| Formula | Symmetry | System | Theory | Remark | Result |
|---|---|---|---|---|---|
| amorphous phase of GeSe | - | reaction Ge-Se + CH3OH → Ge-OCH3 + H-Se of one molecule with one Ge-Se bond, at one 2.41 Å bond picked for a low transition state and for a low product, with the attacked Ge bonded to 1 Se and 3 Ge, and the leaving Se to 2 Ge at an angle of 113° to the bond, with the molecule beside it, before it reacts | r²SCAN+rVV10 | a learned potential made the glass | internuclear distance r between the attacked germanium and the leaving selenium 2.42 Å; d(Ge–O) between the attacked atom and the O from the molecule 5.31 Å; O–H distance (O from the molecule, H the transferred atom) 0.98 Å; Se(leaving)–H(transferred) distance 5.29 Å |
| aqueous oxidation of the Si-Sb bond of SiH2(OH)-SbH2 (a cluster model of antimony-doped silicon) by peracetic acid | - | 3 further explicit waters, etchant at 1 mol/L, multistep oxidation | ωB97M-V/SMD//B3LYP-D4 | this method missed its lab check; in ωB97M-V/SMD it lies below a neighboring minimum, so is no barrier from that side | Gibbs energy of activation for TS1 measured from the separated reactants (Si-O formation and H transfer, 25 °C) 74.6 kJ mol⁻¹ |
| amorphous In-Zn-O with In:Zn = 5:1 | - | In atom (bonded to 4 O; to 5 O without the defect; 3.26 Å from the defect) at interstitial H (charge -1; as a hydroxyl; nearest metals In at 2.7 Å, In at 2.7 Å, In at 2.9 Å, In at 3.3 Å and In at 3.3 Å) | HSE06 on r²SCAN geometries | such values missed their lab check, which had only other elements; a learned potential made the glass; metals trap two of the electrons, and in HSE06 such forms are almost never as stable as charge +1; includes a lasting rearrangement of the glass | ¹¹⁵In C_Q -261 MHz |
| third transition state in the aqueous oxidation of the Si-Si bond of SiF3-SiH3 (a cluster model of silicon) by H2O2 with NH3 | - | 3 further explicit waters, etchant at 1 mol/L, its parts already together, multistep oxidation; at this point: Si-O forms, Si-Si breaks, O-O breaks and H transfer | B3LYP-D4/C-PCM | - | interatomic distance r(Si-Si) for the bond to the departing group 2.457 Å; modulus of the imaginary frequency ω<sub>i</sub> 425 cm^-1 |
| cubic GaP | - | phosphorus on the gallium site (PGa), charge +1, spin 1/2, about C3v symmetry, nucleus: Ga with 4 P at 2.36 Å, 5.87 Å from the atom with the most spin, mean of 3 alike | DD-PBE0 on HSE06 geometries | - | N↑ − N↓ in the atom's Voronoi cell 0.008 electrons |
| the gas-phase abstraction Ir(acac)3 + CH3 → Ir(CH3C(O)CHC(CH2)O)(acac)2 + CH4 | - | acac: acetylacetonate | ωB97X-D3(BJ) | - | length of the reacting C–H bond in the first reactant 1.10 Å; C–H Mayer bond order in the first reactant (reacting bond) 0.96; Hirshfeld partial charge on the Ir atom of the first reactant 0.36 e; Hirshfeld charge of the reaction-site C atom in the first reactant -0.11 e |
| amorphous InGaZnO_x (In/Ga/Zn molar ratio 1/1/4) | - | O atom (bonded to 1 In and 3 Zn; 3.57 Å from the defect) at interstitial H (charge +1; as a hydroxyl; nearest metals Zn at 2.3 Å, Ga at 2.6 Å, Ga at 2.7 Å, In at 2.9 Å and Zn at 2.9 Å) | HSE06 on r²SCAN geometries | such values missed their lab check; a learned potential made the glass; the sign means little, as η is near 1 | electric quadrupole coupling constant C_Q of the O-17 nucleus 2.92 MHz |
| gaseous CoCp(OH2) | - | name: aqua(cyclopentadienyl)cobalt | binary-encounter-Bethe (BEB) theory on G0W0 levels//ωB97X-D3(BJ) | not checked against measurements | peak value of the total electron ionisation cross-section Q<sub>ion</sub> 20.9 Å²; E(σ<sub>max</sub>) for electron-impact ionization 80 eV |
| product-complex minimum on the gas-phase potential energy surface for the protolysis CuCl + HBr → CuBr + HCl | - | singlet | PW6B95-D3(BJ)//ωB97X-D3(BJ) | not checked against measurements | enthalpy minus the summed enthalpies of the isolated reactants, all at 298 K -97.2 kJ mol⁻¹ |
| the reaction MoF5* → MoF4* + F* on Si-terminated Mo3Si(110) precovered with 7.4 Cl per nm² | - | 1.35 nm² cell | harmonic transition-state theory on optB88-vdW//rev-vdW-DF2 | the same calculation in rev-vdW-DF2 missed its lab check on clean surfaces' barriers; the layer rearranges into a higher form than its reference, and a lower one may exist; it may split as it lands; the saddle has no imaginary mode on a rigid slab; may be too fast, as any rise to the separated fragments isn't counted | log10(k<sub>f</sub>/s⁻¹) at 200 °C 7.4; log10(k<sub>f</sub>/s⁻¹) at 300 °C 8.4; log10(k<sub>f</sub>/s⁻¹) at 400 °C 9.2 |
| Si diffusion along the coincidence interface of Cu(111) with bcc Ta(110) | - | matched at 14:10 surface cells, rotated by 10.2°, Ta strained by 3.1% and -2.7% | r²SCAN | this method missed its lab check; an idealized interface; may depend on the cell's width | Arrhenius activation energy for diffusion along [-101], including any point-defect formation term 1.49 eV; Arrhenius activation energy for diffusion along [1-21], including any point-defect formation term 1.49 eV; change in diffusion activation energy from bulk to boundary (direction of lowest activation energy) -0.32 eV; ΔQ + E<sub>seg</sub> for the direction of lowest activation energy, with ΔQ = Q<sub>gb</sub> − Q<sub>bulk</sub> -0.73 eV |
| Mo | Im-3m | freestanding 1.18-nm-thick (111)-oriented thin film, 13 atomic layers, with 5.8 N atoms/nm² adsorbed in an ordered layer on the top face, 300 K, current along [10-1] | r²SCAN | not checked against measurements | ballistic Landauer conductance per unit width at μ − E<sub>F</sub> = -0.2 eV 8.22 G₀/nm; ballistic Landauer conductance per unit width at μ − E<sub>F</sub> = -0.1 eV 7.51 G₀/nm; ballistic Landauer conductance per unit width at μ − E<sub>F</sub> = +0.1 eV 5.25 G₀/nm; ballistic Landauer conductance per unit width at μ − E<sub>F</sub> = +0.2 eV 5.05 G₀/nm |
| Rh6 cluster adsorbed on clean IrO<sub>2</sub>(110) | - | lowest form found, unreacted with the surface | PBEsol | the same calculation in r2SCAN+rVV10 missed its lab check; the thin slab distorts | per-atom dissociation energy of the supported cluster into isolated adatoms 1.12 eV; detachment energy of one atom to an isolated adatom 0.78 eV; E<sub>form</sub> per atom (vs. bulk metal) 1.27 eV; mean adsorption energy per atom relative to free atoms (positive = exothermic) 5.40 eV; fragmentation energy into adsorbed clusters of 4 and 2 atoms 1.01 eV; fragmentation energy into adsorbed clusters of 3 and 3 atoms 2.27 eV |
| breakdown of CCC already adsorbed on Al/Ru-terminated RuAl(110) into C2* and adsorbed C | - | - | RPBE//rev-vdW-DF2 | - | activation energy (E<sub>a</sub>) relative to the adsorbed reactant state 1.02 eV |
| monoclinic ZrO2 | P21/c | W on Zr's site, charge +1, spin 1/2, about C1 symmetry, nucleus: Zr with 7 O at 2.04 to 2.27 Å, 3.33 Å from the atom with the most spin | HSE06 | hardly checked against measurements for such a metal; the isotropic part lacks core polarization | ⁹¹Zr anisotropic hyperfine coupling constant b (A∥ = a + 2b) -0.57 MHz |
| amorphous In-Ga-O with In:Ga = 2:1 | - | In atom (with a share of the trapped electrons; neighbours O at 2.13, 2.16, 2.23, 2.31 and 2.45 Å; nearest metal Ga at 2.72 Å; 1.86 Å from the defect) at an O vacancy (charge 0; the missing O was bonded to 2 In and 1 Ga; nearest metals Ga at 1.7 Å, In at 1.9 Å, In at 2.4 Å, In at 3.0 Å and Ga at 3.1 Å) | HSE06 on r²SCAN geometries | such values missed their lab check, which had only other elements; a learned potential made the glass | ¹¹⁵In C_Q 337 MHz; electric field gradient asymmetry parameter 0.36 |
| wurtzite AlN | - | gold dopant on an aluminum site (AuAl), net spin 2 μB at charge 0 and 1 μB at charge -1 | HISS | such values missed their lab check | emission linewidth at 0 K for electron capture by the 0 charge state 0.43 eV; emission linewidth at 0 K for hole capture by the -1 charge state 0.42 eV |
| the reaction CH3F* → CH3* + F* on Al-terminated NiAl(100) | - | - | r²SCAN+rVV10//rev-vdW-DF2 | not checked against measurements | reaction energy E<sub>rxn</sub>, non-interacting separate adsorbates -3.24 eV |
| Cu diffusion in bulk fcc Ir | - | - | RPBE | the same calculation in r2SCAN missed its lab check | migration energy of the Cu–vacancy pair on Ir sites 2.24 eV |
| gaseous Al(NEtMe2) | - | name: (ethyldimethylamine)aluminium | G0W0@ωB97X-D3(BJ)//ωB97X-D3(BJ) | not checked against measurements | ionization energy of occupied level 1, counted from the highest, degenerate levels grouped 4.8 eV; ionization energy of occupied level 2, counted from the highest, degenerate levels grouped 7.7 eV; ionization energy of occupied level 3, counted from the highest, degenerate levels grouped 8.5 eV; ionization energy of occupied level 4, counted from the highest, degenerate levels grouped 11.3 eV; ionization energy of occupied level 5, counted from the highest, degenerate levels grouped 11.5 eV; ionization energy of occupied level 6, counted from the highest, degenerate levels grouped 13.1 eV |
| Ta diffusion along the Σ7 (21-30)[0001] symmetric tilt grain boundary in hcp Ru | - | - | r²SCAN | this method missed its lab check; may depend on the cell's width | Arrhenius activation energy for diffusion along [0001], including any point-defect formation term 3.42 eV; change in diffusion activation energy from bulk to boundary (direction of lowest activation energy) -1.68 eV; ΔQ + E<sub>seg</sub> for the direction of lowest activation energy, with ΔQ = Q<sub>gb</sub> − Q<sub>bulk</sub> -2.70 eV |
| Si<sub>3</sub>N<sub>4</sub>/GaN(1-100) interface with a nearby nitrogen vacancy | - | 3.5 Å into the amorphous Si3N4 from interface 2, at a site bonded to 3 Si | HISS | one site in one model; the defect moves or rebonds away from this site; the same calculation in HSE06 missed its lab check | effective correlation energy U for defect charge q = 0 -0.83 eV |
| initially bare TiN(100), then modified (added H: 11.2 per nm²) | - | recoil ejection of NH3 from the surface, kick along the outward normal to the group NH3 as a whole, which has 1 N-Ti bond to the surface and whose N lies 0.49 Å below the highest atom, 0.71 nm² cell at 0 K, one trajectory after a recoil of 1.129 eV | r²SCAN molecular dynamics | may be off, as the trajectory didn't conserve energy well | instantaneous restoring force experienced by the NH<sub>3</sub> moiety at time 16.3 fs 0.84 eV/Å; instantaneous restoring force experienced by the NH<sub>3</sub> moiety at time 34.3 fs 0.52 eV/Å; instantaneous restoring force experienced by the NH<sub>3</sub> moiety at time 61.3 fs 0.19 eV/Å; instantaneous restoring force experienced by the NH<sub>3</sub> moiety at time 92.8 fs 0.07 eV/Å; instantaneous restoring force experienced by the NH<sub>3</sub> moiety at time 127.3 fs 0.03 eV/Å |
| amorphous InGaZnO_x (In/Ga/Zn molar ratio 5/1/6) | - | O atom (bonded to 1 In and 3 Zn; to 2 In and 2 Zn without the defect; 2.39 Å from the defect) at an O vacancy (charge +2; the missing O was bonded to 4 Zn; nearest metals Zn at 2.0 Å, Zn at 2.1 Å, Zn at 2.1 Å, Zn at 2.3 Å and Ga at 3.3 Å) | LAK on r²SCAN geometries | such values missed their lab check; a learned potential made the glass | electric quadrupole coupling constant C_Q of the O-17 nucleus -1.83 MHz |